DFT results

Compound	Space group	Theory	ΔEf [eV atom⁻¹]
BaAc2Si2O8	R-3m, no. 166	DFT-PBE	-3.1
LiSrGaN2	P21/c, no. 14	HSEsol	-0.7
Ca3ThS4	P63/mmc, no. 194	r²SCAN+rVV10	-2.3
LiLaSiO4	I-4, no. 82	hybrid DFT (HSE06)	-3.1
LiMnBi	P4/nmm, no. 129	DFT (r2SCAN)	-0.3
NaTaSe2	P63/mmc	DFT (r2SCAN)	-1.1
Fe2Se3	Cmc21, no. 36	DFT (r2SCAN)	-0.3
Cs3Ba6Ge2Cl7	P-31m	r²SCAN+rVV10	-2.0
Li3FeP2	Pn-3m, no. 224	DFT-PBE	-0.5
BaRh3PbBi	P-6m2, no. 187	DFT (r2SCAN)	-0.3
ordered Rb0.5Na3.5CoO3	C2/m, no. 12	DFT-PBE	-1.2
BiInO3	Pnma, no. 62	HSE06+D3	-1.4
Pb2Fe3O8	C2/m, no. 12	DFT (r2SCAN)	-1.3
Ni3In2	Pmma	DFT (r2SCAN)	-0.1
MnFe5Al4	P4/m, no. 83	DFT-PBEsol	-0.3
BaTe2O7	Imma, no. 74	DFT (r2SCAN)	-1.5